Task: estimate the r2SCAN+rVV10 result for the (111) surface of As4Te4 (space group P21/c).
Answer: ionization potential (IP) 5.17 eV

Task: estimate the r2SCAN+rVV10 result for the (001) surface of thallium bismuth telluride Tl₉BiTe₆ (space group #87).
Answer: ionization potential (IP) 4.53 eV

Q: What does r2SCAN+rVV10 give for the (010) surface of Al₂MgN₄Si (space group #31)?
A: The ionization potential (IP) is 5.07 eV.

Q: What does r²SCAN give for the (0001) surface of CsHgO₃Te (space group #166)?
A: The ionization potential (IP) is 4.48 eV.

Q: What does r2SCAN+rVV10 give for the (100) surface of nitrogen(IV) oxide (NO₂) (space group #2)?
A: The ionization potential (IP) is 6.66 eV.

Task: estimate the r²SCAN result for the (0001) surface of NaBa4YIr2O12 (space group R-3m).
Answer: ionization potential (IP) 3.17 eV